Calculated properties

compound & space group & theory & cell parameter a [angstrom] & calculated density [g/cc] & average nearest-neighbor distance ⟨d$_{NN}$⟩ [angstrom] & mean interlayer distance [angstrom] \\
\hline
CuSnO2 & P4mm & PBE+D3(BJ) & 3.856 & 5.858 & 2.034 & 4.085 \\